[MS-B86bl] hexagonal MoN (P6_3/mmc), sodium incorporated on the molybdenum sublattice (NaMo) (site 1 of 2), 2.78% Na-doped: electronic density of states near the Fermi level (within about 0.4 eV) = 0.380 states/eV per atom
[HISS] monoclinic Ag5IrNi (Cm) (remark: doubtful: the run may have ended in a false, metastable or unconverged electronic or spin state): electronic density of states near the Fermi level (within about 0.4 eV) = 0.328 states/eV per atom